DFT results

With r2SCAN meta-GGA, we obtain for Ba4RuH10 (Cmmm, no. 65) a density of 4.41 g/cc, a decomposition energy ΔE_d (compound minus competing phases) of 57 meV/atom and a crystal binding energy relative to isolated atoms of 3.12 eV/atom. Calculations on La6BiSe7 (R3, no. 146) with r2SCAN meta-GGA yield a density of 6.77 g/cc, a decomposition energy ΔE_d (compound minus competing phases) of 26 meV/atom, a crystal binding energy relative to isolated atoms of 5.28 eV/atom and a DOS(E_F) of 0.62 per eV per atom. When CaSnO3 (perovskite type, Pnma) is measured, the density is 5.572 g/cm³ (X-ray cell volume). Calculations on ilmenite-type calcium tin oxide with r2SCAN meta-GGA yield a density of 5.14 g/cc, a decomposition energy ΔE_d (compound minus competing phases) of 13 meV/atom and a crystal binding energy relative to isolated atoms of 5.26 eV/atom. With r2SCAN meta-GGA, we obtain for Ac4Ge3 (I-43d, no. 220) a density of 7.95 g/cc, a decomposition energy ΔE_d (compound minus competing phases) of -56 meV/atom, a crystal binding energy relative to isolated atoms of 4.55 eV/atom and a DOS(E_F) of 0.01 per eV per atom. Calculations on Hf2Bi (I4/mmm, no. 139) with r2SCAN+rVV10 yield a density of 13.63 g/cc, a decomposition energy ΔE_d (compound minus competing phases) of 76 meV/atom, a crystal binding energy relative to isolated atoms of 5.50 eV/atom and a DOS(E_F) of 0.80 per eV per atom. Calculations on Cs2Te2Se (Cc, no. 9) with DFT (PBEsol) yield a density of 4.99 g/cc and a decomposition energy ΔE_d (compound minus competing phases) of 9 meV/atom. With r2SCAN+rVV10, we obtain for Mg2Cd3Se5 (I-4m2) a density of 4.73 g/cc, a decomposition energy ΔE_d (compound minus competing phases) of 10 meV/atom and a crystal binding energy relative to isolated atoms of 3.12 eV/atom. With r2SCAN meta-GGA, we obtain for MnVO3 (Cc, no. 9) a density of 5.07 g/cc, a decomposition energy ΔE_d (compound minus competing phases) of 46 meV/atom and a crystal binding energy relative to isolated atoms of 5.64 eV/atom. Measurements on InN (wurtzite, P63mc) find a density of 6810 kg/m³ (300 K) and a cohesive energy of 175 kcal/mol, or 3.79 eV per atom. With r2SCAN meta-GGA, we obtain for 4H-indium(III) nitride (P6_3mc, no. 186) a density of 6.86 g/cc, a decomposition energy ΔE_d (compound minus competing phases) of 7 meV/atom, a crystal binding energy relative to isolated atoms of 3.69 eV/atom and a DOS(E_F) of 0.00 per eV per atom. With r2SCAN+rVV10, we obtain for KTlSe (P2_1/m, no. 11) a density of 5.31 g/cc, a decomposition energy ΔE_d (compound minus competing phases) of -21 meV/atom and a crystal binding energy relative to isolated atoms of 2.87 eV/atom. Calculations on Ra2TiO4 (P2_1/c, no. 14) with r2SCAN meta-GGA yield a density of 7.05 g/cc, a decomposition energy ΔE_d (compound minus competing phases) of -49 meV/atom and a crystal binding energy relative to isolated atoms of 5.90 eV/atom. With r2SCAN meta-GGA, we obtain for FeRuSi4 (Cmce, no. 64) a density of 5.70 g/cc, a decomposition energy ΔE_d (compound minus competing phases) of 12 meV/atom and a crystal binding energy relative to isolated atoms of 5.35 eV/atom.